PBE0-D3(BJ)//ωB97X-D3(BJ) run on gaseous MeCp, name: methylcyclopentadienyl radical (remark: not checked against measurements) finished: vertical ionisation energy (VIE) = 7.97 eV, VEA = 1.35 eV, negative-ion vertical detachment energy = 1.75 eV
CCSD(T)//ωB97X-D3(BJ) run on gaseous Au(CNMe), name: (methyl isocyanide)gold (remark: not checked against measurements) finished: vertical ionisation energy (VIE) = 6.43 eV, first adiabatic ionization energy = 6.34 eV, adiabatic electron affinity (anion is a weakly bound complex of fragments) = 1.88 eV, vertical detachment energy (VDE) of the anion as a loosely bound fragment complex = 2.80 eV
ωB97M-V//ωB97X-D3(BJ) run on gaseous AlMeBr2, name: dibromo(methyl)aluminium finished: vertical ionisation energy (VIE) = 10.60 eV, first adiabatic ionization energy = 10.00 eV
CCSD(T)//ωB97X-D3(BJ) run on gaseous SiF3(NHMe), name: trifluoro(methylamino)silane (remark: not checked against measurements) finished: vertical ionisation energy (VIE) = 10.41 eV, first adiabatic ionization energy = 9.70 eV
CCSD(T)//ωB97X-D3(BJ) run on gaseous RuS, name: ruthenium monosulfide (remark: not checked against measurements) finished: vertical ionisation energy (VIE) = 8.31 eV, VEA = 1.70 eV, AEA = 1.72 eV, negative-ion vertical detachment energy = 1.71 eV
PBE0-D3(BJ)//ωB97X-D3(BJ) run on gaseous GaH3(AsH3), name: (arsine)trihydridogallium (remark: not checked against measurements) finished: vertical ionisation energy (VIE) = 10.07 eV, first adiabatic ionization energy = 9.02 eV, adiabatic electron affinity (anion is a weakly bound complex of fragments) = 0.57 eV, vertical detachment energy (VDE) of the anion as a loosely bound fragment complex = 2.55 eV
ωB97M-V//ωB97X-D3(BJ) run on gaseous CoCp(C2H4)2, name: (cyclopentadienyl)bis(ethylene)cobalt (remark: not checked against measurements) finished: vertical ionisation energy (VIE) = 6.82 eV
ωB97M-V//ωB97X-D3(BJ) run on gaseous GaMe(NEt2), name: (diethylamido)(methyl)gallium (remark: not checked against measurements) finished: vertical ionisation energy (VIE) = 7.07 eV, first adiabatic ionization energy = 5.63 eV, VEA = 0.72 eV, AEA = 1.31 eV, negative-ion vertical detachment energy = 1.64 eV
B2GP-PLYP-D3(BJ)//ωB97X-D3(BJ) run on gaseous Ir(O2CH)3, name: tris(formato)iridium (remark: not checked against measurements) finished: vertical ionisation energy (VIE) = 8.83 eV, first adiabatic ionization energy = 8.71 eV, AEA = 1.87 eV, negative-ion vertical detachment energy = 3.50 eV
ωB97M-V//ωB97X-D3(BJ) run on gaseous CaBr, name: calcium monobromide (remark: not checked against measurements) finished: vertical ionisation energy (VIE) = 5.94 eV, first adiabatic ionization energy = 5.90 eV, VEA = 1.22 eV, AEA = 1.30 eV, negative-ion vertical detachment energy = 1.30 eV
r2SCAN-D4//ωB97X-D3(BJ) run on gaseous In(OAc)2, name: bis(acetato)indium (remark: not checked against measurements) finished: vertical ionisation energy (VIE) = 8.03 eV, first adiabatic ionization energy = 6.98 eV, VEA = 1.68 eV, AEA = 2.47 eV, negative-ion vertical detachment energy = 3.11 eV
PBE0-D3(BJ)//ωB97X-D3(BJ) run on gaseous SnMeBr2, name: dibromo(methyl)tin (remark: not checked against measurements) finished: vertical ionisation energy (VIE) = 8.40 eV, first adiabatic ionization energy = 7.56 eV, VEA = 2.37 eV, AEA = 3.07 eV, negative-ion vertical detachment energy = 3.44 eV
r2SCAN-D4//ωB97X-D3(BJ) run on gaseous CrO2(NH2)2, name: diamidodioxochromium (remark: not checked against measurements; the double hybrid and the other functionals disagree; a structure keeps a stray imaginary mode) finished: vertical ionisation energy (VIE) = 9.19 eV, first adiabatic ionization energy = 9.04 eV, VEA = 0.73 eV, AEA = 1.75 eV
r2SCAN-D4//ωB97X-D3(BJ) run on gaseous CF2BrI, name: bromodifluoroiodomethane (remark: this method's mean absolute error is over its lab check's limit) finished: vertical ionisation energy (VIE) = 9.79 eV
CCSD(T)//ωB97X-D3(BJ) run on gaseous InH3(OH2), name: aquatrihydridoindium (remark: not checked against measurements) finished: vertical ionisation energy (VIE) = 9.96 eV, adiabatic IP (cation fragments into a weakly bound complex) = 8.83 eV, adiabatic electron affinity (anion is a weakly bound complex of fragments) = 0.51 eV, vertical detachment energy (VDE) of the anion as a loosely bound fragment complex = 1.64 eV
ωB97M-V//ωB97X-D3(BJ) run on gaseous CuH2, name: copper dihydride (remark: not checked against measurements; spin-contaminated) finished: vertical ionisation energy (VIE) = 9.87 eV
B2GP-PLYP-D3(BJ)//ωB97X-D3(BJ) run on gaseous HfO, name: hafnium monoxide (remark: not checked against measurements) finished: vertical ionisation energy (VIE) = 7.77 eV
CCSD(T)//ωB97X-D3(BJ) run on gaseous ZnHEt, name: ethylhydridozinc (remark: not checked against measurements) finished: vertical ionisation energy (VIE) = 9.45 eV, first adiabatic ionization energy = 8.86 eV
ωB97M-V//ωB97X-D3(BJ) run on gaseous LaH(OMe)2, name: hydridodimethoxolanthanum (remark: not checked against measurements) finished: vertical ionisation energy (VIE) = 8.34 eV, adiabatic IP (cation undergoes rearrangement) = 6.98 eV, VEA = 0.34 eV, AEA = 0.41 eV, negative-ion vertical detachment energy = 0.52 eV
PBE0-D3(BJ)//ωB97X-D3(BJ) run on gaseous WO(NMe2), name: (dimethylamido)oxotungsten (remark: not checked against measurements) finished: vertical ionisation energy (VIE) = 7.67 eV, VEA = 0.92 eV
PBE0-D3(BJ)//ωB97X-D3(BJ) run on gaseous EtC≡CEt, name: 3-hexyne finished: vertical ionisation energy (VIE) = 9.14 eV, first adiabatic ionization energy = 8.83 eV
CCSD(T)//ωB97X-D3(BJ) run on gaseous Si(GeH3)Cl3, name: trichloro(germyl)silane finished: vertical ionisation energy (VIE) = 10.61 eV
B2GP-PLYP-D3(BJ)//ωB97X-D3(BJ) run on gaseous VCl3(SH), name: trichloro(sulfanyl)vanadium (remark: not checked against measurements) finished: vertical ionisation energy (VIE) = 8.24 eV, first adiabatic ionization energy = 8.24 eV, VEA = 2.79 eV, AEA = 3.30 eV, negative-ion vertical detachment energy = 3.65 eV
ωB97M-V//ωB97X-D3(BJ) run on gaseous SnMe2Br, name: bromodimethyltin (remark: not checked against measurements) finished: vertical ionisation energy (VIE) = 7.85 eV, first adiabatic ionization energy = 6.91 eV, VEA = 1.65 eV, AEA = 2.37 eV, negative-ion vertical detachment energy = 2.80 eV
ωB97M-V//ωB97X-D3(BJ) run on gaseous Li(dmae), name: (2-dimethylaminoethoxo)lithium (remark: not checked against measurements) finished: vertical ionisation energy (VIE) = 7.65 eV, first adiabatic ionization energy = 7.27 eV
PBE0-D3(BJ)//ωB97X-D3(BJ) run on gaseous Ga(OMe)2, name: dimethoxogallium (remark: not checked against measurements) finished: vertical ionisation energy (VIE) = 8.29 eV, first adiabatic ionization energy = 7.43 eV, VEA = 1.51 eV, AEA = 2.11 eV, negative-ion vertical detachment energy = 2.54 eV
r2SCAN-D4//ωB97X-D3(BJ) run on gaseous CH2FCl, name: chlorofluoromethane (remark: this method's mean absolute error is over its lab check's limit) finished: vertical ionisation energy (VIE) = 11.42 eV
PBE0-D3(BJ)//ωB97X-D3(BJ) run on gaseous (SiH2O)3, name: cyclotrisiloxane finished: vertical ionisation energy (VIE) = 10.20 eV, first adiabatic ionization energy = 10.24 eV
PBE0-D3(BJ)//ωB97X-D3(BJ) run on gaseous TiClBr, name: bromochlorotitanium finished: vertical ionisation energy (VIE) = 8.34 eV
ωB97M-V//ωB97X-D3(BJ) run on gaseous NbCl5(AsH3), name: (arsine)pentachloroniobium (remark: not checked against measurements) finished: vertical ionisation energy (VIE) = 10.31 eV, VEA = 2.86 eV, AEA = 3.27 eV, negative-ion vertical detachment energy = 3.53 eV
r2SCAN-D4//ωB97X-D3(BJ) run on gaseous Ge(NMe2)3, name: tris(dimethylamido)germanium (remark: not checked against measurements) finished: vertical ionisation energy (VIE) = 6.12 eV, first adiabatic ionization energy = 5.77 eV, VEA = 0.69 eV, AEA = 1.67 eV, negative-ion vertical detachment energy = 2.16 eV
r2SCAN-D4//ωB97X-D3(BJ) run on gaseous P(OH), name: hydroxophosphorus (remark: not checked against measurements) finished: vertical ionisation energy (VIE) = 8.78 eV, first adiabatic ionization energy = 8.59 eV, VEA = 0.39 eV, AEA = 0.52 eV, negative-ion vertical detachment energy = 0.63 eV